DFT results

PBEsol gives the (10-10) C14 Laves phase TiCr2 surface (film 12.5 angstroms in thickness) a work function Φ of 4.12 eV.
r2SCAN predicts that a neutral barium vacancy in BaFeCoP2 [I-4m2, no. 119] (25-atom supercell, referenced to the pure elements) has a defect formation energy of 2.48 eV.
r2SCAN gives a neutral nickel vacancy in Ir3Ni [Pmmm, no. 47] (32-site supercell) a mean radial shift ⟨Δr⟩ of the defect's first neighbours (negative if inward) of -0.020 Å and a maximum host-atom displacement Δr_max of 0.021 Å.
r2SCAN+SOC gives Ta2NbSi3C6 [P3m1, no. 156] an average DOS within approximately ±0.4 eV of the Fermi level of 0.196 states/eV per atom.
optB88-vdW gives Mo3Ge4Si2 [C2/m, no. 12] an average DOS within approximately ±0.4 eV of the Fermi level of 0.204 states/eV per atom.
optB86b-vdW predicts that neutral rhodium on the phosphorus site in BaRh2P2 [I4/mmm, no. 139] (25-atom supercell, referenced to the pure elements) (remark: doubtful: it includes the strain energy of another functional's geometry) has a defect formation energy of 1.45 eV.
sX-LDA predicts that the (110) Fr3FeF6 surface [Fm-3m, no. 225] (film 6.8 angstroms in thickness) has a calculated VBM–CBM gap of 6.62 eV.
r2SCAN+D3(BJ)-ATM predicts that AgCu2BiSe4 [Fmm2] has an atomic volume of 24.6 Å³/atom.